| compound | space group | system | theory | result |
|---|---|---|---|---|
| Ni5Sn | C2/m | spins ferromagnetic | BEEF-vdW | DOS within ~0.4 eV of E$_F$ 1.417 states/eV per atom; spin polarisation in the vicinity of the Fermi level -15.42 %; max. atomic spin moment m$_s$ 0.186 Bohr magnetons |
| Nb$_{15}$Ga intermetallic | Pm$\bar{3}$m, #221 | - | DFT-r2SCAN | DOS within ~0.4 eV of E$_F$ 1.101 states/eV per atom |
| Zr4NiPt3Ge4 | Pm | +3% uniaxial strain along [010] | DFT-PBEsol | DOS within ~0.4 eV of E$_F$ 0.373 states/eV per atom; energy relative to the unstrained structure 8.434 meV atom⁻¹; σ (uniaxial, tension positive) 5.554 GPa |
| NpB$_2$Si | R$\bar{3}$m, #166 | - | PBEsol+SOC | DOS within ~0.4 eV of E$_F$ 1.306 states/eV per atom; max. atomic spin moment m$_s$ 2.852 Bohr magnetons; largest absolute orbital contribution to an atom's magnetic moment 2.814 Bohr magnetons |
| Ba$_3$TaTi$_2$O$_9$ (barium tantalum titanium oxide) | P$\bar{3}$m1, #164 | - | PBEsol+U | DOS within ~0.4 eV of E$_F$ 0.213 states/eV per atom |
| Ta$_3$As$_2$ (tantalum arsenide) | P4/m, #83 | in the unit cell of V$_3$As$_2$ | DFT-r2SCAN | DOS within ~0.4 eV of E$_F$ 0.397 states/eV per atom |
| AgAuAl intermetallic | Amm2, #38 | - | DFT (LDA) | DOS within ~0.4 eV of E$_F$ 0.244 states/eV per atom |
| TiNb3S8 | P-3m1 | - | r2SCAN+D3(BJ) | DOS within ~0.4 eV of E$_F$ 0.494 states/eV per atom |